DFT results

r2SCAN run on La3GaC in C2/m (remark: metallic, and in good metals electrons carry most of the heat) finished: bulk over shear modulus = 2.01, longitudinal sound speed = 3.12 km/s, transverse sound speed = 1.71 km/s, mean sound speed = 1.91 km/s, Debye temperature = 189 K, minimum lattice thermal conductivity = 0.40 W/(m K)